hybrid DFT (HSE06) predicts that YHSe (P-6m2, #187) has a magnetic moment per atom of 0.00 μB per atom. r²SCAN+rVV10 predicts that Li4Rb2O3 (C2/m, #12) has an average volume per atom of 15.0 Å^3/atom. DFT-PBE predicts that NiCuF7 (P-1, #2) has a maximum on-site magnetic moment of 0.87 μ_B, a magnetization of 0.00 T, a magnitude of the spin polarisation of the Fermi-level density of states of 0.0 % and a FM stabilisation energy against the most favourable competing order of -3 meV per magnetic atom. r²SCAN+U gives OsTiSrKO6 (P4mm, #99) a maximum on-site magnetic moment of 1.04 μ_B, a magnetization of 0.00 T and a FM stabilisation energy against the most favourable competing order of -265 meV per magnetic atom. r²SCAN+rVV10 gives Mg2NaPBr2 (P-3m1, #164) a formation energy of -1.33 eV atom⁻¹. DFT (r2SCAN) gives V2O5 (P4/nmm, #129) a calculated band gap Eg of 1.19 eV. In the lab, V2O5 (Pmmn) shows a band gap of 2.2 eV. PBEsol+DMFT at 600 K with a fixed double counting, paramagnetic predicts that 1T-VS2 (double counting: fixed, kelvin: 600) has a band gap of the paramagnetic state from DMFT of 0.0 eV, a DFT+DMFT mass enhancement factor of 1.5, a Sommerfeld constant per formula unit calculated within DMFT of 11.3 mJ/(mol K²), a largest long-time local moment (z component, paramagnetic DMFT) of 0.5 μ_B and a largest instantaneous local magnetic moment along one axis from DMFT of 1.85 μ_B. DFT-PBE predicts that PdErGe (Imm2, #44) (remark: 4f moments left out) has a magnetic moment per atom of 0.00 μB per atom.